Simulation summary

formula, system, method, remark, electronic density of states near the Fermi level (within about 0.4 eV) [states/eV per atom]
yuanjiangite (AuSn), "Si-on-Sn substitution (Si_Sn), 4.17% Si-doped", PBEsol, doubtful, 0.422